Relaxed structures from a DFT study of these cases:
- an O vacancy with added 2 F near the interface of monoclinic HfO2(001) on amorphous SiO2
- an O vacancy near the interface of monoclinic HfO2(001) on amorphous SiO2

They can include metastable forms and reference structures, such as a clean host or a free molecule. Learned potentials proposed many of the starting structures, and made any amorphous part.

A periodic cell (F2Hf50O177Si39, charge +1, net moment 1 μB), relaxed in HSE06:
268
Lattice="11.4649 0 0 0.1224 11.5557 0 0 0 26.6217" pbc="T T T"
O 10.502 1.836 0.105
O 0.531 4.086 0.053
O 2.886 8.653 0.087
O 7.952 8.848 0.108
O 3.46 11.332 0.103
O 1.195 6.742 0.222
O 6.158 4.16 0.314
O 2.79 2.304 0.521
O 9.642 5.304 0.53
O 0.599 9.312 0.512
O 7.464 0.275 0.614
Hf 5.7 11.414 0.662
O 5.472 7.03 0.75
Hf 3.563 6.794 0.932
Hf 10.009 9.022 0.968
Hf 0.791 2.24 1.216
Hf 7.762 4.498 1.246
Hf 9.133 0.796 1.399
Hf 4.726 3.203 1.387
Hf 2.411 10.105 1.549
Hf 0.136 5.593 1.579
Hf 6.83 8.009 1.672
O 1.198 0.32 1.783
O 8.317 2.696 1.821
O 3.619 4.918 1.763
O 5.862 9.749 1.896
O 10.639 7.362 2.014
O 5.474 1.462 2.37
O 10.133 10.701 2.404
O 0.914 3.785 2.542
O 7.751 6.179 2.467
O 3.288 8.365 2.566
O 10.828 1.755 2.74
O 8.624 8.677 2.729
O 6.312 4.032 2.83
O 1.668 6.279 2.839
O 3.853 10.969 2.801
O 3.55 2.866 3.233
O 10.329 5.121 3.232
O 8.142 0.559 3.279
O 1.252 9.745 3.278
O 5.89 7.593 3.485
Hf 0.219 0.007 3.648
Hf 7.151 2.295 3.674
Hf 2.627 4.631 3.688
Hf 9.507 6.975 3.705
Hf 4.841 9.358 3.743
Hf 3.976 1.065 4.026
Hf 10.865 3.36 4.147
Hf 1.773 7.942 4.125
Hf 8.671 10.311 4.095
Hf 6.327 5.705 4.163
O 1.94 0.806 4.412
O 8.863 3.032 4.521
O 4.33 5.407 4.478
O 6.66 10.029 4.481
O 11.233 7.569 4.58
O 5.869 1.329 5.041
O 1.307 3.647 5.1
O 8.228 5.936 5.122
O 10.545 10.56 5.051
O 3.643 8.268 5.156
O 11.154 1.471 5.343
O 6.615 3.799 5.385
O 2.074 6.084 5.423
O 8.966 8.39 5.391
O 4.388 10.73 5.369
O 3.602 2.056 5.908
O 1.373 8.973 5.94
O 8.283 11.32 5.925
O 10.504 4.389 5.959
O 5.97 6.624 6.041
Hf 1.599 1.749 6.273
Hf 8.496 4.049 6.341
Hf 10.866 8.631 6.347
Hf 6.291 10.977 6.296
Hf 3.939 6.378 6.356
Hf 9.908 0.422 6.706
Hf 5.324 2.79 6.69
Hf 3.114 9.673 6.745
Hf 0.778 5.07 6.778
Hf 7.727 7.34 6.772
O 2.13 11.451 7.037
O 4.367 4.564 7.135
O 6.759 9.136 7.132
O 8.971 2.231 7.161
O 11.315 6.866 7.256
O 10.87 10.288 7.647
O 6.202 1.085 7.665
O 1.655 3.368 7.707
O 4.014 7.974 7.75
O 8.583 5.656 7.775
O 0.097 1.294 7.953
O 7.029 3.628 7.992
O 4.82 10.529 7.962
O 2.446 5.937 8.056
O 9.347 8.194 8.086
O 8.786 0.054 8.531
O 4.293 2.494 8.522
O 2.03 9.324 8.546
O 11.152 4.701 8.613
O 6.672 7.027 8.662
Hf 7.892 1.855 8.905
Hf 5.695 8.76 8.891
Hf 1.083 11.129 8.873
Hf 3.319 4.248 8.973
Hf 10.245 6.499 9.07
Hf 4.679 0.692 9.236
Hf 0.163 2.887 9.36
Hf 7.122 5.189 9.421
Hf 9.357 9.842 9.377
Hf 2.482 7.567 9.454
O 2.705 0.329 9.615
O 5.116 4.946 9.838
O 9.63 2.405 9.878
O 7.323 9.539 9.865
O 0.528 7.083 9.96
O 11.229 10.156 10.179
O 6.56 0.771 10.307
O 2.01 3.2 10.285
O 8.975 5.351 10.407
O 4.383 7.798 10.353
O 7.322 3.263 10.525
F 4.977 10.328 10.463
O 0.484 0.991 10.569
O 2.874 5.594 10.672
O 9.703 7.86 10.804
O 4.319 1.656 11.037
O 11.232 3.86 11.231
O 2.134 8.728 11.197
O 8.987 10.917 11.193
Hf 2.357 1.176 11.539
O 6.771 6.138 11.498
Hf 9.213 3.572 11.569
Hf 4.763 5.923 11.618
Hf 7.107 10.445 11.73
Hf 6.114 2.18 11.833
Hf 0.164 8.168 11.775
Hf 10.803 11.514 11.851
Hf 1.531 4.543 11.996
F 5.981 8.676 11.993
Hf 3.904 9.322 12.002
O 3.039 11.047 12.224
Hf 8.531 6.896 12.381
O 5.054 3.936 12.454
O 1.472 6.718 12.623
O 8.281 9.011 12.698
O 11.117 9.804 12.684
O 9.673 1.654 12.811
O 2.556 2.891 12.812
O 7.253 0.684 12.908
O 7.65 3.075 13.034
O 9.34 4.981 13.059
O 3.959 7.544 13.056
O 5.441 10.696 13.075
O 0.745 0.6 13.171
O 10.545 7.016 13.264
O 3.277 5.215 13.364
Si 3.956 3.331 13.541
O 4.799 1.749 13.564
O 0.45 4.633 13.649
Si 8.288 1.72 13.671
Si 2.693 6.719 13.675
Si 10.62 5.495 13.965
Si 5.001 0.228 14.237
O 7.97 6.991 14.296
O 1.65 9.756 14.271
Si 0.83 11.203 14.472
O 10.766 10.937 15
O 3.854 11.237 15.02
O 3.904 3.489 15.108
O 2.285 7.322 15.116
O 8.217 1.711 15.29
O 6.095 0.359 15.402
O 10.401 5.27 15.544
Si 1.679 8.767 15.572
O 9.019 9.018 15.606
O 1.423 0.309 15.784
Si 8.198 7.623 15.766
O 0.148 8.672 16.049
Si 10.38 9.742 16.039
Si 6.902 1.448 16.265
Si 2.902 11.147 16.31
O 6.753 7.869 16.413
O 6.048 2.819 16.483
Si 4.625 3.614 16.532
O 2.6 9.573 16.641
O 4.76 5.2 16.781
O 8.956 6.748 16.922
Si 10.219 5.756 17.079
O 10.226 10.357 17.502
O 3.401 0.351 17.572
O 3.569 2.994 17.568
O 0.094 6.518 17.563
O 7.209 0.798 17.706
O 4.569 7.735 17.671
Si 6.082 8.329 17.795
Si 4.179 6.18 17.94
O 6.341 9.911 17.872
O 2.594 6.027 18.097
O 10.002 4.606 18.232
Si 3.084 1.712 18.403
O 1.509 1.745 18.718
Si 7.041 11.098 18.721
Si 1.167 6.358 18.759
Si 10.069 10.607 19.078
O 6.658 7.69 19.181
O 4.946 5.684 19.269
O 10.762 0.385 19.446
O 8.476 10.716 19.38
O 1.284 7.711 19.607
O 3.973 1.719 19.729
Si 10.709 4.355 19.706
O 0.649 5.162 19.709
Si 0.403 1.47 19.874
O 10.743 9.399 19.92
O 5.954 11.39 19.873
O 11.028 2.824 20.054
Si 6.134 6.436 20.056
O 7.367 5.446 20.317
Si 0.715 8.913 20.495
O 1.825 10.103 20.458
Si 4.826 0.773 20.708
O 9.787 4.873 20.928
O 1.208 0.979 21.211
O 5.837 1.704 21.539
Si 8.319 5.012 21.549
O 5.471 6.83 21.49
Si 2.212 11.211 21.59
O 3.816 11.513 21.567
O 5.234 4.198 21.992
O 0.539 8.467 22.047
O 7.753 3.59 22.144
Si 6.254 3 22.379
Si 5.038 5.702 22.566
O 8.286 6.187 22.687
O 1.725 10.583 23.024
O 3.543 5.822 23.1
Si 0.749 9.315 23.406
O 6.069 2.487 23.914
O 5.996 5.843 23.861
Si 7.393 6.606 23.988
O 10.785 9.8 23.96
O 10.151 0.692 24.332
O 7.127 8.17 24.254
O 11.242 2.982 24.418
O 1.71 4.678 24.364
O 8.291 10.415 24.496
O 3.54 1.432 24.594
Si 3.22 5.173 24.554
O 1.336 8.39 24.595
O 10.712 5.497 24.762
Si 9.819 10.761 24.8
Si 4.813 2.437 24.902
O 4.138 3.89 24.942
Si 0.334 4.356 25.063
Si 11.103 1.61 25.207
O 8.149 6.03 25.306
Si 7.287 9.414 25.289
O 1.14 1.086 25.689
O 3.453 6.221 25.703
O 5.957 10.197 25.716
Si 9.688 6.211 25.776
Si 2.777 1.102 25.985
O 10.152 7.713 26.021
Si 1.389 8.217 26.191
O 5.213 1.834 26.376
O 9.98 10.764 26.421

A periodic cell (F2Hf50O177Si39), relaxed in HSE06:
268
Lattice="11.4649 0 0 0.1224 11.5557 0 0 0 26.6217" pbc="T T T"
O 0.524 4.09 0.046
O 10.498 1.84 0.095
O 2.879 8.658 0.077
O 7.947 8.856 0.103
O 3.455 11.336 0.089
O 1.186 6.744 0.215
O 6.149 4.167 0.3
O 2.778 2.31 0.505
O 9.642 5.307 0.53
O 0.591 9.317 0.504
O 7.458 0.285 0.592
O 5.464 7.045 0.734
Hf 5.693 11.425 0.666
Hf 3.558 6.803 0.936
Hf 10.002 9.029 0.968
Hf 0.782 2.247 1.213
Hf 7.751 4.507 1.237
Hf 9.122 0.805 1.391
Hf 4.72 3.211 1.381
Hf 2.405 10.112 1.544
Hf 0.131 5.599 1.582
Hf 6.824 8.013 1.669
O 1.193 0.328 1.769
O 8.312 2.705 1.803
O 3.616 4.927 1.753
O 5.865 9.76 1.887
O 10.634 7.37 2.004
O 5.466 1.466 2.348
O 10.124 10.708 2.386
O 0.91 3.79 2.534
O 7.743 6.186 2.453
O 3.282 8.373 2.553
O 10.819 1.762 2.728
O 8.618 8.682 2.719
O 6.304 4.037 2.816
O 1.669 6.285 2.829
O 3.851 10.976 2.783
O 3.545 2.875 3.218
O 10.328 5.133 3.227
O 8.129 0.567 3.259
O 1.246 9.755 3.265
O 5.877 7.597 3.468
Hf 0.214 0.019 3.644
Hf 7.149 2.308 3.671
Hf 2.623 4.641 3.692
Hf 9.503 6.986 3.708
Hf 4.836 9.369 3.738
Hf 3.969 1.075 4.018
Hf 10.861 3.369 4.147
Hf 1.766 7.951 4.126
Hf 8.664 10.32 4.089
Hf 6.323 5.714 4.163
O 1.935 0.815 4.397
O 8.857 3.044 4.504
O 4.328 5.411 4.47
O 6.655 10.023 4.475
O 11.228 7.578 4.571
O 5.86 1.345 5.012
O 10.538 10.577 5.028
O 1.304 3.66 5.089
O 8.223 5.952 5.105
O 3.639 8.283 5.14
O 11.153 1.486 5.328
O 4.386 10.746 5.349
O 6.613 3.813 5.372
O 2.073 6.098 5.412
O 8.963 8.405 5.381
O 3.596 2.071 5.889
O 10.499 4.402 5.946
O 1.368 8.985 5.925
O 8.273 11.338 5.895
O 5.966 6.645 6.027
Hf 1.593 1.76 6.273
Hf 8.491 4.063 6.341
Hf 6.285 10.985 6.294
Hf 3.936 6.391 6.359
Hf 10.86 8.64 6.353
Hf 9.897 0.435 6.696
Hf 5.316 2.803 6.682
Hf 3.113 9.684 6.741
Hf 0.771 5.084 6.783
Hf 7.72 7.361 6.779
O 2.131 11.464 7.022
O 8.969 2.247 7.138
O 4.371 4.58 7.128
O 6.771 9.162 7.154
O 11.318 6.881 7.25
O 6.188 1.099 7.619
O 10.87 10.307 7.617
O 1.654 3.375 7.693
O 8.571 5.675 7.749
O 4.013 7.991 7.728
O 0.091 1.305 7.937
O 4.818 10.538 7.935
O 7.026 3.639 7.981
O 2.445 5.941 8.04
O 9.343 8.209 8.075
O 8.763 0.059 8.488
O 4.283 2.504 8.505
O 2.018 9.332 8.524
O 11.154 4.709 8.599
O 6.666 7.043 8.659
Hf 7.884 1.872 8.905
Hf 5.695 8.78 8.922
Hf 1.071 11.136 8.863
Hf 3.315 4.255 8.975
Hf 10.229 6.513 9.086
Hf 4.676 0.698 9.22
Hf 0.15 2.897 9.358
Hf 7.125 5.201 9.423
Hf 2.461 7.573 9.441
Hf 9.321 9.867 9.384
O 2.687 0.337 9.603
O 5.114 4.952 9.832
O 9.625 2.403 9.868
O 7.317 9.527 9.918
O 0.531 7.062 9.953
O 11.211 10.165 10.15
O 6.534 0.855 10.22
O 2.004 3.199 10.274
O 8.985 5.306 10.336
O 4.349 7.769 10.312
F 4.895 10.325 10.406
O 7.316 3.287 10.522
O 0.474 0.998 10.557
O 2.864 5.585 10.663
O 9.718 7.827 10.784
O 4.3 1.651 11.027
O 8.979 10.987 11.143
O 11.232 3.86 11.228
O 2.106 8.739 11.172
Hf 2.345 1.179 11.526
O 6.777 6.148 11.517
Hf 9.197 3.604 11.564
Hf 4.769 5.93 11.607
Hf 6.116 2.151 11.798
Hf 0.127 8.158 11.764
Hf 10.784 11.524 11.825
F 5.883 8.644 11.898
Hf 7.22 10.28 11.906
Hf 1.525 4.545 11.994
Hf 3.874 9.335 11.973
O 3.029 11.062 12.236
O 5.051 3.921 12.427
Hf 8.473 7.012 12.524
O 1.456 6.721 12.606
O 11.112 9.813 12.658
O 9.67 1.649 12.814
O 2.551 2.886 12.808
O 8.191 8.926 12.8
O 7.247 0.651 12.911
O 7.63 3.053 13.017
O 3.935 7.56 13.04
O 9.361 4.949 13.063
O 5.429 10.642 13.098
O 0.721 0.589 13.178
O 3.282 5.224 13.343
O 10.528 7.025 13.3
O 4.804 1.731 13.544
Si 3.968 3.308 13.514
Si 8.278 1.706 13.653
O 0.464 4.654 13.664
Si 2.682 6.718 13.652
Si 10.609 5.488 13.975
Si 4.992 0.21 14.221
O 1.632 9.722 14.259
O 8.03 6.795 14.46
Si 0.792 11.161 14.45
O 10.734 10.872 14.99
O 3.818 11.286 15.007
O 3.922 3.49 15.082
O 2.284 7.295 15.11
O 8.204 1.698 15.277
O 6.073 0.341 15.404
O 10.402 5.258 15.567
Si 1.687 8.743 15.564
O 9.034 8.929 15.683
O 1.369 0.254 15.788
Si 8.227 7.527 15.866
O 0.171 8.649 16.089
Si 10.385 9.696 16.056
Si 6.895 1.431 16.247
Si 2.875 11.135 16.291
O 6.042 2.801 16.487
Si 4.623 3.599 16.513
O 6.775 7.805 16.486
O 2.631 9.55 16.613
O 4.762 5.181 16.789
Si 10.251 5.703 17.113
O 8.984 6.694 17.058
O 3.556 2.973 17.54
O 10.247 10.359 17.505
O 3.359 0.33 17.571
O 0.137 6.458 17.581
O 7.217 0.786 17.692
O 4.571 7.719 17.705
Si 6.082 8.32 17.829
O 6.338 9.905 17.87
Si 4.202 6.156 17.958
O 2.625 5.986 18.154
O 10.053 4.544 18.265
Si 3.072 1.701 18.388
O 1.502 1.757 18.731
Si 7.05 11.092 18.708
Si 1.191 6.326 18.789
Si 10.078 10.602 19.076
O 6.65 7.723 19.237
O 4.993 5.663 19.275
O 8.483 10.708 19.373
O 10.765 0.381 19.463
O 1.292 7.697 19.614
O 3.974 1.706 19.708
Si 10.735 4.334 19.751
O 0.67 5.149 19.763
Si 0.412 1.458 19.895
O 10.753 9.395 19.922
O 5.97 11.39 19.867
O 11.046 2.808 20.128
Si 6.149 6.442 20.08
O 7.392 5.466 20.34
Si 0.724 8.902 20.494
O 1.842 10.085 20.458
Si 4.834 0.771 20.691
O 9.801 4.867 20.96
O 1.228 0.958 21.22
O 5.837 1.713 21.521
O 5.467 6.829 21.505
Si 8.33 5.014 21.572
Si 2.234 11.191 21.59
O 3.836 11.502 21.558
O 5.229 4.199 21.991
O 0.542 8.46 22.045
O 7.75 3.592 22.152
Si 6.249 3.001 22.375
Si 5.033 5.7 22.576
O 8.291 6.185 22.714
O 1.749 10.563 23.024
O 3.536 5.827 23.101
Si 0.753 9.309 23.403
O 6.057 2.482 23.905
O 5.993 5.834 23.87
O 10.79 9.813 23.943
Si 7.384 6.606 24.005
O 10.139 0.698 24.321
O 7.111 8.169 24.259
O 11.237 2.984 24.41
O 1.695 4.69 24.356
O 8.291 10.406 24.48
O 3.529 1.434 24.582
Si 3.206 5.179 24.555
O 1.327 8.381 24.592
O 10.694 5.496 24.756
Si 9.816 10.763 24.789
Si 4.8 2.439 24.895
O 4.125 3.892 24.925
Si 0.322 4.36 25.06
Si 11.097 1.611 25.198
O 8.136 6.033 25.327
Si 7.28 9.421 25.288
O 1.132 1.079 25.668
O 3.443 6.224 25.703
O 5.953 10.21 25.707
Si 9.682 6.216 25.781
Si 2.766 1.103 25.976
O 10.144 7.72 26.009
Si 1.381 8.219 26.19
O 5.202 1.842 26.365
O 9.977 10.766 26.406

A periodic cell (F2Hf50O177Si39, charge +2), relaxed in HSE06:
268
Lattice="11.4649 0 0 0.1224 11.5557 0 0 0 26.6217" pbc="T T T"
O 0.532 4.07 0.048
O 10.503 1.82 0.105
O 2.887 8.638 0.083
O 7.951 8.837 0.104
O 3.459 11.318 0.105
O 1.196 6.729 0.215
O 6.156 4.144 0.312
O 2.795 2.288 0.526
O 9.641 5.288 0.522
O 0.602 9.297 0.508
O 7.466 0.255 0.628
Hf 5.701 11.398 0.653
O 5.474 7.011 0.751
Hf 3.563 6.777 0.912
Hf 10.01 9.007 0.956
Hf 0.794 2.223 1.208
Hf 7.764 4.482 1.235
Hf 9.139 0.779 1.397
Hf 4.726 3.188 1.381
Hf 2.411 10.09 1.541
Hf 0.135 5.577 1.563
Hf 6.83 7.999 1.661
O 1.196 0.302 1.786
O 8.315 2.678 1.824
O 3.615 4.903 1.76
O 5.855 9.733 1.895
O 10.635 7.343 2.007
O 5.476 1.45 2.381
O 10.136 10.686 2.411
O 0.915 3.769 2.537
O 7.751 6.164 2.459
O 3.289 8.35 2.567
O 10.831 1.738 2.744
O 8.622 8.666 2.728
O 6.312 4.019 2.825
O 1.662 6.264 2.834
O 3.848 10.954 2.808
O 3.55 2.849 3.238
O 10.327 5.1 3.227
O 8.149 0.543 3.295
O 1.252 9.728 3.28
O 5.897 7.581 3.486
Hf 0.34 11.541 3.643
Hf 7.146 2.275 3.662
Hf 2.625 4.614 3.672
Hf 9.505 6.955 3.687
Hf 4.839 9.341 3.737
Hf 3.975 1.048 4.022
Hf 10.862 3.341 4.134
Hf 6.323 5.689 4.144
Hf 1.775 7.923 4.111
Hf 8.673 10.292 4.094
O 1.938 0.794 4.414
O 8.862 3.01 4.522
O 4.327 5.394 4.473
O 6.66 10.025 4.483
O 11.233 7.553 4.569
O 5.871 1.306 5.052
O 1.303 3.622 5.099
O 8.223 5.91 5.114
O 10.546 10.533 5.062
O 3.641 8.248 5.16
O 11.145 1.44 5.359
O 6.61 3.779 5.379
O 2.07 6.061 5.419
O 8.961 8.365 5.382
O 4.381 10.708 5.378
O 3.603 2.028 5.921
O 1.375 8.948 5.945
O 10.502 4.364 5.958
O 5.965 6.607 6.036
O 8.29 11.282 5.967
Hf 1.598 1.727 6.267
Hf 8.496 4.023 6.322
Hf 3.936 6.363 6.34
Hf 10.869 8.612 6.322
Hf 6.289 10.968 6.289
Hf 9.918 0.392 6.72
Hf 5.325 2.779 6.681
Hf 7.72 7.315 6.742
Hf 3.105 9.659 6.742
Hf 0.782 5.041 6.758
O 2.104 11.424 7.038
O 4.362 4.55 7.13
O 6.758 9.119 7.126
O 8.963 2.192 7.171
O 11.311 6.838 7.241
O 6.205 1.071 7.681
O 1.656 3.346 7.711
O 10.858 10.251 7.661
O 8.582 5.641 7.758
O 4.007 7.959 7.763
O 0.085 1.271 7.976
O 7.03 3.616 7.98
O 4.817 10.518 7.976
O 2.441 5.922 8.057
O 9.344 8.165 8.068
O 4.307 2.497 8.529
O 11.148 4.671 8.601
O 2.024 9.317 8.569
O 8.803 0.024 8.661
O 6.677 7.019 8.652
Hf 7.894 1.839 8.901
Hf 5.703 8.749 8.869
Hf 1.071 11.116 8.884
Hf 3.319 4.242 8.966
Hf 10.258 6.46 9.036
Hf 4.671 0.692 9.221
Hf 0.166 2.871 9.36
Hf 7.124 5.178 9.386
Hf 2.496 7.548 9.442
Hf 9.344 9.736 9.363
O 2.697 0.365 9.587
O 5.119 4.951 9.835
O 9.623 2.397 9.888
O 0.532 7.063 9.947
O 7.305 9.557 9.875
O 11.152 10.222 10.196
O 6.576 0.751 10.343
O 2.008 3.203 10.289
O 8.972 5.337 10.38
O 4.403 7.815 10.378
O 7.311 3.267 10.515
F 4.966 10.332 10.499
O 0.493 0.991 10.611
O 2.882 5.598 10.684
O 9.696 7.854 10.768
O 4.336 1.651 11.033
O 11.221 3.861 11.22
O 2.132 8.682 11.198
Hf 2.378 1.195 11.528
Hf 9.207 3.587 11.544
O 6.784 6.166 11.485
O 8.996 10.5 11.534
Hf 4.775 5.942 11.604
Hf 6.902 10.544 11.703
Hf 6.099 2.238 11.849
Hf 0.183 8.122 11.77
Hf 10.891 11.504 11.94
Hf 1.52 4.542 11.997
Hf 3.866 9.301 12.021
F 6.03 8.702 12.079
O 2.975 11.018 12.157
Hf 8.532 6.925 12.336
O 5.051 3.977 12.48
O 8.476 9.535 12.496
O 1.473 6.696 12.653
O 11.273 9.78 12.684
O 9.65 1.567 12.789
O 2.554 2.906 12.806
O 7.204 0.702 12.891
O 7.691 3.071 13.027
O 9.278 5.054 13.022
O 3.957 7.516 13.065
O 5.338 10.729 13.097
O 0.783 0.631 13.213
O 10.541 7.033 13.241
O 3.245 5.188 13.421
O 4.792 1.793 13.563
Si 3.925 3.395 13.57
O 0.382 4.614 13.614
Si 8.278 1.693 13.667
Si 2.692 6.707 13.712
Si 10.582 5.511 13.947
O 7.992 7.21 14.201
Si 4.959 0.284 14.263
O 1.714 9.816 14.319
Si 0.874 11.244 14.531
O 10.784 10.977 14.963
O 3.867 3.459 15.144
O 2.288 7.355 15.131
O 3.8 11.354 15.054
O 8.212 1.692 15.279
O 6.086 0.366 15.394
O 10.363 5.277 15.518
Si 1.704 8.808 15.606
O 9.022 9.124 15.611
Si 8.205 7.728 15.729
O 1.397 0.333 15.879
Si 10.398 9.815 16.048
O 0.162 8.738 16.055
Si 6.895 1.451 16.267
O 6.755 7.912 16.376
Si 2.902 11.189 16.379
O 6.052 2.83 16.465
Si 4.626 3.621 16.547
O 2.631 9.602 16.68
O 4.761 5.214 16.752
O 8.973 6.818 16.848
Si 10.209 5.797 17.053
O 0.102 6.542 17.512
O 10.258 10.449 17.499
O 3.425 0.379 17.631
O 3.598 3.021 17.618
O 4.578 7.741 17.644
O 7.197 0.805 17.705
Si 6.089 8.335 17.78
Si 4.179 6.191 17.919
O 6.345 9.916 17.877
O 2.592 6.051 18.064
O 9.979 4.664 18.216
Si 3.102 1.746 18.458
O 1.523 1.771 18.746
Si 1.165 6.392 18.723
Si 7.036 11.107 18.728
Si 10.075 10.65 19.085
O 4.94 5.683 19.244
O 6.667 7.671 19.152
O 8.479 10.735 19.372
O 10.758 0.423 19.483
O 1.283 7.751 19.563
Si 10.702 4.395 19.687
O 0.638 5.206 19.677
O 3.986 1.755 19.784
Si 0.406 1.506 19.896
O 10.744 9.423 19.901
O 5.945 11.398 19.872
O 11.033 2.866 20.034
Si 6.132 6.425 20.038
O 7.36 5.43 20.305
Si 0.717 8.937 20.477
O 1.818 10.135 20.454
Si 4.834 0.776 20.736
O 9.786 4.901 20.916
O 1.21 1.009 21.232
Si 8.317 5.015 21.54
O 5.465 6.815 21.47
O 5.867 1.679 21.571
Si 2.207 11.229 21.599
O 3.815 11.517 21.582
O 5.247 4.18 21.987
O 0.544 8.475 22.026
O 7.77 3.59 22.145
Si 6.275 2.993 22.389
Si 5.04 5.688 22.551
O 8.279 6.192 22.675
O 1.714 10.588 23.026
O 3.544 5.795 23.086
Si 0.748 9.309 23.395
O 6.087 2.494 23.93
O 5.991 5.839 23.851
Si 7.388 6.6 23.978
O 10.78 9.78 23.958
O 7.124 8.163 24.25
O 10.157 0.676 24.329
O 11.239 2.969 24.415
O 1.712 4.662 24.36
Si 3.223 5.156 24.543
O 8.29 10.41 24.497
O 3.552 1.418 24.595
O 1.338 8.382 24.584
O 10.715 5.486 24.756
Si 9.821 10.748 24.795
Si 4.823 2.427 24.904
O 4.137 3.875 24.953
Si 0.335 4.342 25.055
Si 11.105 1.598 25.203
O 8.146 6.019 25.296
Si 7.287 9.404 25.281
O 1.144 1.082 25.694
O 3.455 6.211 25.689
O 5.957 10.185 25.715
Si 9.684 6.197 25.765
Si 2.783 1.09 25.982
O 10.151 7.698 26.018
Si 1.39 8.205 26.179
O 5.218 1.818 26.38
O 9.98 10.752 26.42
